| compound | symmetry | system | method | remark | result |
|---|---|---|---|---|---|
| ordered InSb0.75P0.25 | Pmm2, No. 25 | - | r2SCAN+rVV10 | - | formation energy per atom -0.2 eV atom⁻¹ |
| Zr4GaC3 | P63/mmc | dilute Sr solute | r2SCAN meta-GGA | - | E_sol(Sr) 0.92 eV; solution energy of Sr at the solubility limit 1.50 eV; change in crystal volume on incorporating a single strontium impurity 8.8 Å³ |
| Cu2HgSiS4 | Pmn21, No. 31 | - | HSE06 hybrid DFT | - | calculated minimum vertical gap between the valence and conduction bands 1.68 eV |
| NaBi2FeO6 | P21, No. 4 | - | r2SCAN+U | - | formation energy per atom -1.4 eV atom⁻¹ |
| Ca8Y(110) surface | I4/mmm, No. 139 | - | r2SCAN meta-GGA | - | surface energy per unit area 0.5 J m-2 |
| Li2ZnSiS4 | Pna21 | - | r2SCAN+U, scaled to measurement | - | photoluminescence (PL) emission energy of divalent manganese from r2SCAN with a Hubbard U correction 2.32 eV |
| TcZn8Si7Sb16(112) surface | I-4, No. 82 | - | DFT (PBEsol) | - | surface energy per unit area 0.6 J m-2 |
| NiFeV4O12 | P-1, No. 2 | - | r2SCAN meta-GGA | - | modulus of elasticity in shear 39 GPa; E 95 GPa |
| Nd8Cr7OsO24 | P-1 | - | r2SCAN+U | 4f moments left out | total magnetic moment per atom 0.1 μB per atom |
| Sr3PaO6 | R-3, No. 148 | - | r2SCAN meta-GGA | - | maximum on-site magnetic moment 0.15 μB; μ_0M_s 0.06 T; absolute DOS spin polarization at EF 100 % |
| La16Ni7SnIr8O48 | P-1, No. 2 | - | r2SCAN+U | the magnetic order is undecided | total magnetic moment per atom 0.1 μB per atom |
| BiSbTe3 | R3m, No. 160 | - | mBJ | - | calculated offset of the smallest direct gap above Eg from the modified Becke–Johnson (mBJ) potential 0.00 eV |